crystal, system, method, remark, "minimum segregation energy over all sites, relative to a substitutional site in bulk NiAl (negative if bound) [eV]"
tungsten atom replacing aluminum at the Σ3 [1-10](111) symmetric tilt grain boundary in NiAl of CsCl type, solute concentration at the boundary of 1 atom/0.57 nm², PBEsol, not checked against measurements, -0.67